Calculated properties

formula & functional & shortest film–substrate distance [angstrom] & interfacial dipole [eV] \\
\hline
film of YSi$_2$(10-11) (P6/mmm) on Zn$_2$V$_2$O$_7$(110) (C2/m) & r2SCAN+rVV10 & 1.77 & -1.06 \\